DFT results

crystal & space group & system & functional & remark & S_HR in charge state +2, from the geometry of charge state +1 \\
\hline
alpha-quartz SiO2 & P3221 & Se on O's site, net spin 2 μB at charge +2 and 1 μB at charge +1, in a metastable form at charge +2 & hybrid DFT (HSE06) & one vibration describes it poorly; from an extrapolated curve; such values missed their lab check & 38 \\